Calculated properties

We ran DFT-r2SCAN on Hf5TaC4 (space group C2/m) and found that its bulk modulus is 194 GPa.

When Hg3Zn3Se4S2 (space group P-421m) is calculated with r2SCAN+rVV10, the bulk modulus is 56 GPa.

We ran DFT-r2SCAN on Zr3Sn2C2 (space group R-3m) and found that its bulk modulus is 132 GPa.

When SrGeN2 (space group I-42d) is calculated with DFT-PBEsol, the bulk modulus is 116 GPa.

We ran r2SCAN+rVV10 on cesium metatitanate (space group Cmcm) and found that its bulk modulus is 40 GPa.

When LiBa3AlSb2Se2 (space group P2/m) is calculated with DFT-r2SCAN, the bulk modulus is 38 GPa.

We ran DFT-r2SCAN on AgPaO3 (space group R-3c) and found that its bulk modulus is 149 GPa.

We ran DFT-r2SCAN on MgGa2SiN4 (space group Pmn21) and found that its bulk modulus is 193 GPa.

We ran DFT-r2SCAN on LaCrB4 (space group Pbam) and found that its bulk modulus is 178 GPa.

We ran DFT-r2SCAN on Hf5Ti4N10 (space group P2/m) and found that its bulk modulus is 259 GPa.

We ran DFT-r2SCAN on TaOsB (space group Pnma) and found that its bulk modulus is 314 GPa.

When Ca9In2O12 (space group Cmcm) is calculated with DFT-r2SCAN, the bulk modulus is 122 GPa.

We ran DFT-r2SCAN on Sc3SbS3 (space group I4132) and found that its bulk modulus is 65 GPa.

We ran r2SCAN+rVV10 on cobalt sesquiselenide (space group Pbcn) and found that its bulk modulus is 127 GPa.

We ran DFT-r2SCAN on Be2TeSe (space group I-42d) and found that its bulk modulus is 68 GPa.

When CaAu(BF4)F6 (space group P3) is calculated with r2SCAN+rVV10, the bulk modulus is 9 GPa.

We ran DFT-r2SCAN on cubic antiperovskite Ca3AuN and found that its bulk modulus is 60 GPa.

We ran DFT-r2SCAN on Hf6Pb4B3 (space group R-3m) and found that its bulk modulus is 104 GPa.

We ran DFT-r2SCAN on cubic antiperovskite Ca3BiN and found that its bulk modulus is 59 GPa.

We ran DFT-r2SCAN on Ir2BeSi (space group P4/mmm) and found that its bulk modulus is 284 GPa.

We ran DFT-r2SCAN on LiCaLuMg3N4 (space group Pm) and found that its bulk modulus is 121 GPa.

When Ta3Ir12As2 (space group C222) is calculated with DFT-r2SCAN, the bulk modulus is 298 GPa.

When AlV3O9 (space group C2/c) is calculated with DFT-r2SCAN, the bulk modulus is 50 GPa.

We ran DFT-r2SCAN on Li2MgCdAl2P4 (space group I-4) and found that its bulk modulus is 69 GPa.

When Rb3MoO5 (space group I4/mcm) is calculated with r2SCAN+U, the bulk modulus is 26 GPa.

When Rb3Sr2NbO6 (space group C2/m) is calculated with r2SCAN+rVV10, the bulk modulus is 77 GPa.

When Co15Ni2Sn (space group P4/nmm) is calculated with DFT-r2SCAN, the bulk modulus is 201 GPa.

We ran r2SCAN+U on Na5TlCo2Hf2V6O24 (space group C2/c) and found that its bulk modulus is 79 GPa.

We ran DFT-r2SCAN on Pb2Lu2O7 (space group Fd-3m) and found that its bulk modulus is 164 GPa.

When AcCuSb2 (space group I4/mmm) is calculated with DFT-PBEsol, the bulk modulus is 70 GPa.

We ran r2SCAN+rVV10 on PdRuTe4 (space group P21/c) and found that its bulk modulus is 98 GPa.

When SnV2O7 (space group Pa-3) is calculated with DFT-r2SCAN, the bulk modulus is 67 GPa.